Tl5UTe4 [C2/m] by r2SCAN+rVV10 => net spin moment 0.00 μ_B/atom
BaMg2PdGa [P4/mmm] by r²SCAN => net spin moment 0.17 μ_B/atom
monoclinic ordered CoAs0.75P0.25 [Pm] by r²SCAN => net spin moment 0.16 μ_B/atom
rhombohedral PaTl6Cl12 [R-3] by r2SCAN+rVV10 => net spin moment 0.05 μ_B/atom
triclinic C24H24CuN6O8S2 [P-1] by r2SCAN+rVV10 => net spin moment 0.02 μ_B/atom
orthorhombic FeRaN3 [Cmcm] by r²SCAN => net spin moment 0.00 μ_B/atom
InV3O8 [P1] by r2SCAN+U => net spin moment 0.17 μ_B/atom
tetragonal CoMgLaGe2 [I-4m2] by r²SCAN => net spin moment 0.00 μ_B/atom
monoclinic WCuLi4O6 [C2] by r2SCAN+U => net spin moment 0.08 μ_B/atom
triclinic Co5P8O28 [P-1] by r2SCAN+U => net spin moment 0.00 μ_B/atom
tetragonal V2CrO4 [I4_1/a] by r2SCAN+U => net spin moment 1.14 μ_B/atom
tetragonal CuFe8 [I4/mmm] by r²SCAN => net spin moment 2.42 μ_B/atom
hexagonal AuSc4C2S [P-6m2] by r²SCAN => net spin moment 0.07 μ_B/atom
Ca2PdF6 [P42/mnm] by r²SCAN => net spin moment 0.00 μ_B/atom
Mn2Cr(PO4)3 [C2/c] by r2SCAN+U => net spin moment 0.17 μ_B/atom
monoclinic FeNi2Na2O6 [C2/m] by r2SCAN+U => net spin moment 0.00 μ_B/atom